[ωB97M-V//ωB97X-D3(BJ)] the gas-phase oxidative addition RhCp + SiH2Cl2 → Rh(SiH2Cl)CpCl (remark: this method missed its lab check on transition metals' reaction enthalpies): reaction enthalpy at 298 K = -145.8 kJ/mol, Gibbs energy of reaction at 100 °C and 1 bar = -84.6 kJ/mol, Gibbs energy of reaction at 200 °C and 1 bar = -67.1 kJ/mol, Gibbs energy of reaction at 300 °C and 1 bar = -49.6 kJ/mol, Gibbs energy of reaction at 400 °C and 1 bar = -32.1 kJ/mol